DFT results

Compound  Space group  Case  Theory  Remark  Result
orthorhombic BeSiP2  #31  -  rSCAN  -  reciprocal of the direction-averaged inverse hole effective mass 0.469 m_e
MnPdO4  P21/c  neutral O vacancy (next to 2 Mn and 1 Pd), 36-atom cell  GGA-PBEsol  doubtful: it relaxed to a cell whose proportions differ from the given one's by over 8%  computed energy separation between the highest filled and lowest empty states 0.050 eV
SbSe2  -  free-standing 2D crystal  DFT-LDA  -  E_vac − E_F 5.53 eV
tetragonal Th2NSbO (100) surface  #119  slab thickness = 12.0 Å  GGA-PBEsol  -  surface energy σ 1.46 J/m²
monoclinic Ni4Sc3P4  #12  -  HSE12s  -  DOS within ~0.4 eV of E_F 0.228 states/eV per atom
tetragonal Ag2Au3 (110) surface  #83  slab thickness = 13.5 Å  r²SCAN  -  surface energy σ 1.15 J/m²
ScZrTiAl  P4/nmm  -  GGA-PBEsol  without LO-TO splitting  highest phonon wavenumber at q = 0 (without LO–TO splitting) 284 1/cm
orthorhombic PtInAgO4  #74  Pb replacing In, on 1 of 4 sublattice sites  GGA-PBEsol  -  computed energy separation between the highest filled and lowest empty states 0.000 eV
trigonal NiPtCo2Fe2  #164  -  BEEF-vdW  -  computed energy gap 0.00 eV
VPd3Au12  P4/mmm  Co substituting for Pd (site 2 of 2), 1 in 6  r²SCAN  -  DOS within ~0.4 eV of E_F 0.447 states/eV per atom; electron spin polarization in an energy window around E_F 20.41 %; net spin magnetic moment per cell 8.319 μ_B; maximum site-projected spin moment 2.652 μ_B
tetragonal ordered Sn0.875Ge0.125O  #99  Pb replacing Sn (site 3 of 5), on 1 of 14 sublattice sites  HSE  doubtful: it includes the strain energy of another functional's geometry  ΔE_sub 0.24 eV
half-Heusler BiNiSc (110) surface  #216  slab thickness = 4.4 Å  PBEsol+DMFT  -  largest lasting magnetic moment of any d shell in the paramagnetic regime 0.025 μ_B; highest instantaneous on-site magnetic moment of the d electrons 0.954 μ_B
trigonal In2NiPt3La2  #156  -  GGA-PBEsol  -  formation energy per atom -0.75 eV/atom
Sc2VAlO6  R3  Zn substituting for Al, 1 in 4  GGA-PBEsol  -  ΔE_sub 3.22 eV
orthorhombic SnAu3La3Mg2 (010) surface  #38  slab thickness = 19.6 Å  HSE  -  DOS within ~0.2 eV of E_F 0.581 states/eV per atom
α-IrLi2O3 (010) surface  -  slab thickness = 8.4 Å  DFT-LDA  -  IP 5.41 eV
triclinic Zr3Sc2CaN6  #2  neutral Zr monovacancy (site 1 of 2), 36-atom supercell  GGA-PBEsol  doubtful: it relaxed to a cell whose proportions differ from the given one's by over 8%  DOS within ~0.4 eV of E_F 0.121 states/eV per atom
AgZn2AlSe4  I-42m  -  SevenNet-l3i5 (machine-learned potential)  -  G_VRH 18.33 GPa; VRH Young's modulus 49.37 GPa; C11 68.80 GPa; C12 45.29 GPa; C13 46.49 GPa; C33 69.64 GPa
Nb12MoAl3  Pmmm  neutral Nb vacancy (site 5 of 5), 32-atom cell, from the pure elements  PET-OMAD-S (machine-learned potential)  -  defect formation enthalpy ΔH_f 2.42 eV
AlGaBaTe4  -  (100) surface slab, slab thickness of about 8 Å, indexed in the ordered cell, Te atoms nearest the surface replaced with Se  HSEsol  -  computed minimum direct band gap 2.750 eV
ordered W0.5Mo0.5Se0.5Te1.5  -  Bi replacing Te (site 1 of 3) in a sheet, on 1 of 18 sublattice sites  PET-OMAD-S (machine-learned potential)  -  ΔE_sub 0.85 eV
cubic Rh4NiFeS8  #216  -  GGA-PBEsol  -  formation energy per atom -0.55 eV/atom
orthorhombic ordered Ni2Ge0.75Si0.25  #44  neutral Ni monovacancy (site 2 of 5), 36-atom supercell  r²SCAN  -  average outward displacement of the defect's nearest neighbors -0.082 Å; maximum host-atom displacement 0.312 Å
Y5Ru4Ni  P4/mmm  (101) surface, 9.9 Å film  r2SCAN+rVV10  -  surface energy σ 2.23 J/m²
hexagonal Al5InSr4Ba  #187  Ga replacing Al (3-fold site), on 1 of 20 sublattice sites  DFT-LDA  -  DOS within ~0.4 eV of E_F 0.598 states/eV per atom
ZrCoNiZn  F-43m  (110) surface, 8.5 Å film  r²SCAN  -  surface energy σ 1.82 J/m²
cubic GaCoRuGe (110) surface  #216  slab thickness = 4.2 Å  AM05  -  DOS within ~0.2 eV of E_F 1.290 states/eV per atom; electron spin polarization in an energy window around E_F -54.37 %; maximum site-projected spin moment 0.778 μ_B
triclinic Al9PdAg5Ca6  #2  pair arrangement: intermediate  r²SCAN  doubtful  binding energy E_b of the defect pair (negative for attraction) -0.116 eV
trigonal Ag3MgCa2  #164  -  SOGGA  -  DOS within ~0.4 eV of E_F 0.526 states/eV per atom
ScPo  P63/mmc  (11-20) surface, 4.0 Å film  DFT-LDA  -  E_vac − E_F 3.67 eV
monoclinic PdPt2Fe8Mn  #6  -  WC  not the ground state  DOS within ~0.4 eV of E_F 1.079 states/eV per atom; electron spin polarization in an energy window around E_F -42.54 %; maximum site-projected spin moment 3.234 μ_B
tetragonal HgCd2S2Te (100) surface  #119  slab thickness = 8.6 Å  vdW-DF3-opt1  doubtful: it includes the strain energy of another functional's geometry  surface energy σ 0.36 J/m²